Computed values

- α-cristobalite SiO$_{2}$(101) at a single-silanol coverage of 4.9 groups/nm², etch step (*O)3SiCl + HF(g) + H2O(g) → (*O)2SiClF + *OH + H2O(g) (HF breaking the Si-O back bond, with H2O as the proton's relay), periodic slab with a lateral area of 1.63 nm²: HSE06-D3(BJ)//r2SCAN+rVV10 (remark: not checked against measurements; a better way to the gas may need less) desorption energy E$_{des}$ of the volatile product 0.46 eV
- Cl-covered Si(001)-2×1, reaction GeH4(g) + Cl* → GeH3* + HCl(g) (exchange with a surface group; the two bonds swap partners) at a surface Si atom, 2.36 nm² cell: HSE06-D3(BJ)//r2SCAN+rVV10 (remark: not checked against measurements; includes a rearrangement after desorption) desorption energy E$_{des}$ (gaseous product) -0.13 eV